Calculated properties

crystal; symmetry; functional; average Ru-site bond length (12 nearest neighbors) [Å]
RuAl7; P2/m; r2SCAN meta-GGA; 2.732